DFT results

[the filling of voids (a learned potential's choice of filling)] In1 Ni4 Zn1 (Amm2), element: H: hydrogen atoms accommodated per host formula unit = 1
[the filling of voids (a learned potential's choice of filling)] Ho1 In1 (Pm-3m), element: H: hydrogen atoms accommodated per host formula unit = 3